Calculated properties

Compound  System  Theory  Remark  d_min(W–W) [Å]  Maximum bond distance r_max(W–W) [Å]  W–S bond length to the adsorbate [Å]
clean W(110) surface  surface W atom (bonded to 10 W, and to S of the adsorbate; level with the adsorbate-free surface's top heavy atom) beside reacted MeSO3H (split into CH3O2S (on W) and OH (on W)), θ = 0.88 nm⁻²  r2SCAN+rVV10  other products may be lower  2.64  3.24  2.40